Simulation summary

Task: estimate the rev-vdW-DF2 result for subsurface F_i in Al3Ti(110) (Al termination) (least strongly bound atom of the F adlayer (5.7 nm⁻², 4 per cell), lowest-energy site at a depth of 2.15 to 5 Å, other adatoms remaining on the surface).
Answer: F vibrational frequency (lowest of three modes, frozen lattice) 152 1/cm, middle of the three vibrational frequencies of F (host atoms fixed) 257 1/cm and wavenumber ν̃ of the highest of three localised fluorine vibrations in a static lattice 305 1/cm

Q: What does rev-vdW-DF2 give for the transition state for diffusion of F into the Ni-terminated δ-Ni2Si(100) surface (axes b < a < c, the most weakly bound atom of an adsorbed layer of 5.7 F atoms/nm² (3 per cell), with the others left on the surface, between its most stable site on the surface and that up to 2.15 Å deep) (remark: the saddle leads to a state with another adatom moved)?
A: The F vib. freq. (fixed host, lower of 2 modes ⊥ to path) is 169 1/cm and the higher of the two F vibrational frequencies perpendicular to the path (host atoms fixed) is 215 1/cm.